First-principles data

Q: What does r2SCAN ΔSCF on r2SCAN+rVV10 geometries give for a C atom (bonded to H, C and Co, and to 2 Rh of the surface) of intact adsorbed dicobalt hexacarbonyl tert-butylacetylene on adsorbate-free Rh(111) (coverage = 1.01/nm2) (remark: its lab check passed, but had no case like this; partly dissociated, with a bond stretched by over 18%; at best metastable, as a reacted form is lower)?
A: The C 1s BE (vs. EF, one-point calibration to experiment) is 283.98 eV.

Task: estimate the PBEsol on rescaled r2SCAN geometries result for the Mn-H pair (Mn on Ru's site and interstitial H) in Ru (P63/mmc) (96-site supercell, 4.48 Å apart, sharing 1 host neighbour, H beside 6 Ru) (remark: not checked against measurements; the functionals find different magnetic states).
Answer: binding energy Eb (positive values indicate an attractive interaction) 0.024 eV

Q: What does RPBE give for diffusion of the interstitial H along the coincidence interface of tetragonal MoSi2(110) with TiN(001) (matched at 6:12 surface cells, rotated by 1.7°, TiN strained by 2.7% and -3.8%) (remark: the same calculation in r2SCAN missed its lab check; an idealized interface)?
A: The segregation energy referenced to the identical defect in bulk MoSi2 (negative values favor segregation) is -0.96 eV.

Q: What does TASK on r2SCAN+rVV10 geometries give for γ-InSe (R3m) with Sn on 3.12% of the In sites (5.3×10²⁰ cm⁻³) (bulk layered crystal, periodic array of neutral dopants, site beside 3 Se and 1 In (in its layer's upper half, along z), at the undoped r2SCAN+rVV10 lattice, site symmetry m, no spin-orbit coupling) (remark: not checked against measurements; another form is close in energy, and other methods may prefer it)?
A: The conduction band velocity normalized to the undoped band's at the level one electron per dopant would reach (corrected for the dopant array's band folding) is 0.96, the conduction-band spectral weight after unfolding, at the energy one electron per impurity atom would reach is 95 %, the Sn-projected weight of the conduction band at the EF expected for one electron per dopant is 4.3 % and the CB weight on replaced host atom (undoped, at EF for n = N_dopant) is 1.3 %.